Calculated properties

With HISS, we obtain for GdScO2 [R-3m] (at 12 GPa) a theoretical E_gap of 0.00 eV.
Calculations on AlVO4 [F-43m] (ε_biax = -1% in the (001) plane) with CHGNet 0.3.0 (machine-learned potential) yield a min. optical phonon freq. at Γ (imag. as negative) of -105.7 1/cm.
With HSE06, we obtain for CuAlSn2O6 [R3] (at 16 GPa) (remark: doubtful) a theoretical E_gap of 1.39 eV.
With r2SCAN, we obtain for Ba2PdSe [R-3m] an a-axis lattice constant of 4.635 Å, a unit-cell edge length c of 23.01 Å, a crystal density of 5.355 g/cm³ and a mean nearest-neighbour distance of 3.286 Å.